Calculated properties

## α-Ga2O3
r²SCAN+U results
ΔEf: -2.16 eV/atom
experimental value: Ga2O3 (C2/m): formation enthalpy -1079 kJ/mol

## CuIn3Sb2Se2 (space group P-4m2, No. 115)
r2SCAN results
ΔEf: -0.35 eV/atom

## Cd4BeS5 (space group I-4, No. 82)
HSE06 results
ΔEf: -0.83 eV/atom

## Ta3GaC (space group Pm-3m, No. 221)
r2SCAN results
ΔEf: -0.08 eV/atom

## Ni5(SeO3)4Br2 (space group P-1, No. 2)
r²SCAN+U results
ΔEf: -1.04 eV/atom

## Mg3SbN (space group Pm-3m, No. 221)
r2SCAN results
ΔEf: -0.76 eV/atom

## monoclinic MnSb2S4 (space group C2/m, No. 12)
r²SCAN+rVV10 results
ΔEf: -0.54 eV/atom

## SrAl2O4 (space group P21/c, No. 14)
r2SCAN results
ΔEf: -3.33 eV/atom
experimental value: SrAl2O4 (P21): formation enthalpy -2340.5 kJ/mol (298 K)

## KScS2 (space group P63/mmc, No. 194)
r²SCAN+rVV10 results
ΔEf: -2.06 eV/atom

## SnGe2O6 (space group C2/c, No. 15)
r2SCAN results
ΔEf: -1.76 eV/atom

## Sr3CaIrO6 (space group R-3c)
r2SCAN results
ΔEf: -2.59 eV/atom

## bixbyite In2O3 (space group Ia-3, No. 206)
HSE06 results
ΔEf: -1.63 eV/atom
experimental value: formation enthalpy -925.27 kJ/mol (298 K)

## ScNi2Ge (space group Pnma)
r2SCAN results
ΔEf: -0.62 eV/atom

## BiCdS2Cl (space group Pnma, No. 62)
r²SCAN+rVV10 results
ΔEf: -0.84 eV/atom

## MnFe2Co (space group I4/mmm, No. 139)
r2SCAN results
ΔEf: 0.04 eV/atom

## NaTaN2 (space group Cm, No. 8)
HSE06 results
ΔEf: -0.97 eV/atom